Calculated properties

* α-cristobalite SiO2(101) with 4.9 Cl per nm², etch step (*O)3SiCl + HF(g) + HF(g) → (*O)3SiF + HCl(g) + HF(g) (HF replacing Cl, with a second HF as the proton's relay), 1.63 nm² cell: transition-state theory on HSE06-D3(BJ)//r2SCAN+rVV10 (remark: r2SCAN+rVV10 missed its lab check on barriers) log10 of the rate constant of crossing the barrier in s⁻¹ (from the adsorbed state, 25 °C) -7.5, log10 of the rate constant of crossing the barrier in s⁻¹ (from the adsorbed state, 250 °C) 0.3, log10 of the rate constant of crossing the barrier in s⁻¹ (from the adsorbed state, 600 °C) 4.5
* Al(acac)(CH3)2 on the Ru(10-15) surface, acac: acetylacetonate: r2SCAN+rVV10//rev-vdW-DF2 (remark: the same calculation in rev-vdW-DF2 missed its lab check on binding energies; some starts fell apart, so it may be short-lived) harmonic free energy of adsorption at 10 Pa (200 °C) -1.97 eV, harmonic free energy of adsorption at 10 Pa (300 °C) -1.63 eV, harmonic free energy of adsorption at 10 Pa (400 °C) -1.31 eV